First-principles data

At the DFT-r2SCAN level, a near-interface O vacancy in the nitrided SiO2/4H-SiC system on the polar (0001) and (000-1) faces (0.6 Å into the amorphous SiO2 from interface 2, the C face, (000-1), of 4H-SiC against nitrided SiO2, total charge 0, reaction: Si-C + H2 → Si-H + H-C) (remark: one path at one site in one model; may include a change elsewhere in the stack; the reactants have a lower arrangement; not checked against measurements) shows an initial-state energy relative to the isolated neutral site and gas-phase H2 of 0.44 eV.

According to DFT-r2SCAN, regular Si–O bond, near-interface, SiO2 on Al0.25Ga0.75N polar faces (1.4 Å into the amorphous SiO2 from interface 2, the N face, (000-1), of Al0.25Ga0.75N against SiO2, total charge 0, reaction: Si-O + H2 → Si-H + H-O) (remark: one path at one site in one model; the bonds that change differ from those named; the reactants have a lower arrangement; not checked against measurements) has an initial-state energy relative to the isolated neutral site and gas-phase H2 of 0.02 eV.

At the HISS level, a regular Si–O bond near the a-HfO2/a-SiO2 interface (model 2) (0.7 Å into the amorphous SiO2 from interface 1, total charge 0, reaction: Si-O + H2 → Si-H + H-O) (remark: one path at one site in one model; not checked against measurements) shows an initial-state energy relative to the isolated neutral site and gas-phase H2 of -0.02 eV, an apparent reaction barrier measured from the isolated neutral site and gaseous H2 of 2.77 eV and a relative energy of the final state (zero: separated neutral site and H2 gas molecule) of 2.03 eV.

At the RPBE level, V_O near the interface of orthorhombic Hf0.5Zr0.5O2 with its (100) face on amorphous SiO2 (0.3 Å into the orthorhombic Hf0.5Zr0.5O2 from interface 2, total charge 0, reaction: the O vacancy + H2 → 2 H on its cations) (remark: one path at one site in one model; may include a change elsewhere in the stack; not checked against measurements) shows an initial-state energy relative to the isolated neutral site and gas-phase H2 of 0.17 eV, an apparent reaction barrier measured from the isolated neutral site and gaseous H2 of 1.66 eV and a relative energy of the final state (zero: separated neutral site and H2 gas molecule) of 0.47 eV.

At the HISS level, an O vacancy near the interface of amorphous Al2O3 on ZnO(11-20) (5.5 Å into the ZnO from interface 1, total charge 0, reaction: the O vacancy + H2 → 2 H on its cations) (remark: one path at one site in one model; not checked against measurements) shows an initial-state energy relative to the isolated neutral site and gas-phase H2 of 1.83 eV, an apparent reaction barrier measured from the isolated neutral site and gaseous H2 of 2.36 eV and a relative energy of the final state (zero: separated neutral site and H2 gas molecule) of 0.50 eV.

According to DFT-HSE06, an O vacancy near the interface of m-ZrO2(001) on a-SiO2 (0.2 Å into the monoclinic ZrO2 from interface 1, total charge 0, reaction: the O vacancy + H2 → 2 H on its cations) (remark: one path at one site in one model; not checked against measurements) has an initial-state energy relative to the isolated neutral site and gas-phase H2 of 0.01 eV, an apparent reaction barrier measured from the isolated neutral site and gaseous H2 of 0.71 eV and a relative energy of the final state (zero: separated neutral site and H2 gas molecule) of -0.95 eV.

At the DFT-HSE06 level, an O vacancy near the interface of SiO2 on the polar faces of GaN (6.1 Å into the amorphous SiO2 from interface 1, the Ga face, (0001), of GaN against SiO2, total charge 0, reaction: Si-Si + H2 → Si-H + H-Si) (remark: one path at one site in one model; may include a change elsewhere in the stack; not checked against measurements) shows an initial-state energy relative to the isolated neutral site and gas-phase H2 of 0.13 eV, an apparent reaction barrier measured from the isolated neutral site and gaseous H2 of 2.09 eV and a relative energy of the final state (zero: separated neutral site and H2 gas molecule) of -1.75 eV.

According to DFT-HSE06, oxygen vacancy near the Al2SiO5/GaN(0001) interface (3.0 Å into the amorphous Al2SiO5 from interface 1, the Ga face, (0001), of GaN against Al2SiO5, total charge 0, reaction: the O vacancy + H2 → 2 H on its cations) (remark: one path at one site in one model; may include a change elsewhere in the stack; not checked against measurements) has an initial-state energy relative to the isolated neutral site and gas-phase H2 of 0.48 eV, an apparent reaction barrier measured from the isolated neutral site and gaseous H2 of 1.28 eV and a relative energy of the final state (zero: separated neutral site and H2 gas molecule) of -0.07 eV.